ωB97M-V//r²SCAN+rVV10 run on amorphous SiO2 with 4.1 OH per nm², reaction O-H* + O-Ta(NMe2)4* → (O)2Ta(NMe2)3* + HNMe2 (later ligand exchange; following O-H* + Ta(NMe2)5 → O-Ta(NMe2)4* + HNMe2; the grafted Ta is bonded to one O of the surface), 1.45 nm² cell (remark: r2SCAN+rVV10 missed its lab check on barriers; one patch of a glass that a learned potential made; the saddle may be that of another motion) finished: reaction barrier, largest energy increase from a minimum to a saddle = 0.34 eV, back-reaction barrier (largest minimum-to-saddle climb) = 1.20 eV, overall energy barrier including desorption (largest rise from any state to a later one) = 0.96 eV
HSE06-D3(BJ)//r²SCAN+rVV10 run on slab of Ge(111) whose top-layer atoms are each capped with one H, etch step (*Ge)SiH3 + HCl(g) → *GeH + SiH3Cl(g) (HCl breaking the last Si-Ge back bond), 1.25 nm² cell (remark: r2SCAN+rVV10 missed its lab check on barriers) finished: forward barrier from the adsorbed state = 1.43 eV, saddle-point energy relative to the separated-reactant asymptote = 1.22 eV, transition-state energy relative to the adsorbed products = 1.83 eV, overall energy barrier (largest increase from any state to a subsequent one, including desorption) = 1.43 eV
HSE06-D3(BJ)//r²SCAN+rVV10 with a ωB97M-V cluster correction run on β-Si₃N₄(0001) (NH₂: 6.0/nm², NH: 6.0/nm²), reaction N-H* + Ti(OMe)4 → N-Ti(OMe)3* + MeOH (first ligand exchange), 1.50 nm² cell (remark: r2SCAN+rVV10 missed its lab check on barriers) finished: forward barrier from the adsorbed state = 0.77 eV, saddle-point energy relative to the reactant asymptote = -0.20 eV, transition-state energy relative to the adsorbed products = 0.41 eV, overall energy barrier including desorption (largest rise from any state to a subsequent one) = 0.88 eV